{"compound": "MnNa2O6Pd2", "space_group": "C2/m", "method": "r2SCAN+U", "computed band-gap energy [eV]": 0.1}
{"compound": "AgSi2BO6", "space_group": "C2/c", "method": "DFT-HSE06", "computed band-gap energy [eV]": 4.5}
{"compound": "AlCaPd4Zn2", "space_group": "R-3m", "method": "DFT-r2SCAN", "computed band-gap energy [eV]": 0.0}
{"compound": "Al2Os3Si3", "space_group": "P-1", "method": "DFT-HSE06", "computed band-gap energy [eV]": 1.1}
{"compound": "Fe4Ge2Zr", "space_group": "Pnnm", "method": "DFT-HSE06", "computed band-gap energy [eV]": 0.0}
{"compound": "HoPm2Se6Tl3", "space_group": "C2/m", "method": "DFT-HSE06", "remark": "4f levels left out", "computed band-gap energy [eV]": 1.7}
{"compound": "CaS3Sc2", "space_group": "P-3m1", "method": "DFT-HSE06", "computed band-gap energy [eV]": 0.0}
{"compound": "Al2As2O7Rb2", "space_group": "P-3m1", "method": "DFT-HSE06", "computed band-gap energy [eV]": 5.7}
{"compound": "C2H3O3PPb", "space_group": "R-3", "method": "DFT-HSE06", "computed band-gap energy [eV]": 5.1}
{"compound": "C7H4N2O2S2", "space_group": "P21/c", "method": "r2SCAN+rVV10", "computed band-gap energy [eV]": 2.2}
{"compound": "celestite (O4SSr)", "method": "GW (G0W0@r2SCAN)", "computed band-gap energy [eV]": 9.7}
{"compound": "B8Bi2O15", "space_group": "P-1", "method": "DFT-HSE06", "computed band-gap energy [eV]": 5.7}
{"compound": "Ni2TiGe", "space_group": "P63/mmc", "method": "DFT-HSE06", "computed band-gap energy [eV]": 0.0}
{"compound": "CoF9Ni2Tl3", "space_group": "P-3m1", "method": "r2SCAN+U", "computed band-gap energy [eV]": 3.7}
{"compound": "Br5Cs2Mn", "space_group": "P4/mmm", "method": "DFT-HSE06", "computed band-gap energy [eV]": 1.5}
{"compound": "MgSi", "space_group": "P21/m", "method": "DFT-r2SCAN", "computed band-gap energy [eV]": 0.0}